Simulation summary

We ran mBEEF on tetragonal GaAlPBi (space group P-4m2) and found that its E_f is -0.19 eV atom⁻¹.

We ran DFT-LDA on cubic Mg2SiS4 (space group Fd-3m) (remark: doubtful: it includes the strain energy of another functional's geometry) and found that its E_f is -1.15 eV atom⁻¹.

We ran MACE-MPA-0 (machine-learned potential) on MgAgAl4 (space group C2/m) and found that its E_f is 0.01 eV atom⁻¹.

We ran PET-OMat-S (machine-learned potential) on monoclinic Li2Ba2ZrSe3S2 (space group C2/m) and found that its E_f is -1.65 eV atom⁻¹.

When monoclinic MgBe2ZnSeS3 (space group Cm) is calculated with DFT (PBEsol), the E_f is -0.99 eV atom⁻¹.

We ran MACE-MPA-0 (machine-learned potential) on tetragonal Sr2SbBr (space group P4/mmm) and found that its E_f is -1.50 eV atom⁻¹.

When monoclinic LuAs2P (space group Pm) is calculated with PET-OMat-S (machine-learned potential), the E_f is -0.69 eV atom⁻¹.

We ran optB88-vdW on tetragonal CaSc2Pt3 (space group P4/mmm) (remark: doubtful: it includes the strain energy of another functional's geometry) and found that its E_f is -1.24 eV atom⁻¹.

When tetragonal ZrZn (space group P4/mmm) is calculated with hybrid DFT (HSE06) (remark: doubtful: it includes the strain energy of another functional's geometry), the E_f is -0.30 eV atom⁻¹.

We ran BLYP on trigonal Sc3InAl2N6 (space group P3m1) (remark: doubtful: it includes the strain energy of another functional's geometry) and found that its E_f is -1.41 eV atom⁻¹.

When trigonal V2Sn3S7Se3 (space group P3m1) is calculated with rVV10, the E_f is -0.54 eV atom⁻¹.

When tetragonal CaLa2Cu (space group P4/mmm) is calculated with WC, the E_f is -0.01 eV atom⁻¹.

We ran DFT (r2SCAN) on hexagonal LiVI3 (space group P63/mmc) (remark: not the ground state) and found that its E_f is -0.94 eV atom⁻¹.

When rhombohedral Mg2LaNbO6 (space group R3) is calculated with DFT (PBEsol), the E_f is -2.94 eV atom⁻¹.

We ran DFT-LDA on Cs3AgF4 (space group Immm) and found that its E_f is -2.40 eV atom⁻¹.

When trigonal Zn6Se5O (space group P31m) is calculated with DFT (PBEsol), the E_f is -0.75 eV atom⁻¹.